DFT results

harmonic transition-state theory on rev-vdW-DF2 gives the reaction Mo(N(CH3)2)4* → Mo(CH3NCH2)(N(CH3)2)3* + H* on Mo(110) precovered with 3.4 N(CH3)2 per nm² (in-plane cell area 1.75 nm²) (remark: this method missed its lab check on clean surfaces' barriers; the barrier may be too low, as DFT didn't follow the whole path; may be too fast, as any rise to the separated fragments isn't counted) a base-10 logarithm of the forward reaction rate constant in s⁻¹ at 200 °C of 11.9, a base-10 logarithm of the forward reaction rate constant in s⁻¹ at 300 °C of 12.2, a base-10 logarithm of the forward reaction rate constant in s⁻¹ at 400 °C of 12.3 and a log10(s_r) at 300 °C, with s_r the reactive sticking coefficient without blocking by the layer of -4.1.
harmonic transition-state theory on optB88-vdW//rev-vdW-DF2 predicts that the Ru(0001) surface reaction step RuCl2(CO)3(s) + AlH2(s) → RuCl(CO)3(s) + AlH2Cl(s), with (s) denoting an adsorbed surface species (remark: the same calculation in rev-vdW-DF2 missed its lab check on barriers; the barrier may be too low, as DFT didn't follow the whole path) has a log₁₀(k_1/s⁻¹), forward step, per site with θ = 1 for each adsorbed reactant, T = 200 °C of 10.2, a log₁₀(k_1/s⁻¹), forward step, per site with θ = 1 for each adsorbed reactant, T = 300 °C of 10.6, a log₁₀(k_1/s⁻¹), forward step, per site with θ = 1 for each adsorbed reactant, T = 400 °C of 10.9 and a 300 °C reverse rate constant per site at unit coverages, log10(k/s⁻¹) of 2.0.
harmonic transition-state theory on r²SCAN+rVV10//rev-vdW-DF2 gives the dissociation of adsorbed CCHCHCHCO into adsorbed CCHCHCHC and O on O-precovered Rh(111) (7.9 O atoms per nm²) (in-plane cell area 1.01 nm²) (remark: the same calculation in rev-vdW-DF2 missed its lab check on clean surfaces' barriers; the layer rearranges into a higher form than its reference, and a lower one may exist; the barrier may be too high, as the path starts above the reactants' lowest state; the search may have missed a lower arrangement of the layer; the slab's lower magnetic state isn't used) a base-10 logarithm of the forward reaction rate constant in s⁻¹ at 200 °C of -9.9, a base-10 logarithm of the forward reaction rate constant in s⁻¹ at 300 °C of -5.8, a base-10 logarithm of the forward reaction rate constant in s⁻¹ at 400 °C of -3.0 and a 300 °C reverse rate constant per site at unit coverages, log10(k/s⁻¹) of 0.2.
harmonic transition-state theory on r²SCAN+rVV10//rev-vdW-DF2 gives the reaction Ir(chd)* → Ir(cyclo[CH2CHCHCHCHCH])* + H* on Ir(211) (chd: 1,3-cyclohexadiene) (remark: the same calculation in rev-vdW-DF2 missed its lab check on barriers; the barrier may be far too high, as the path may not begin at the reactant's lowest pose) a base-10 logarithm of the forward reaction rate constant in s⁻¹ at 200 °C of 6.8, a base-10 logarithm of the forward reaction rate constant in s⁻¹ at 300 °C of 7.9, a base-10 logarithm of the forward reaction rate constant in s⁻¹ at 400 °C of 8.7 and a 300 °C reverse rate constant per site at unit coverages, log10(k/s⁻¹) of 0.9.